Calculated properties

With r2SCAN, we obtain for Si-site Fe in alpha-quartz SiO2 (N↑ − N↓ equivalent to 5 μB at q = -1 and 4 μB at q = -2) (remark: such values missed their lab check) a PL FWHM (0 K, hole capture, initial charge -2) of 0.62 eV.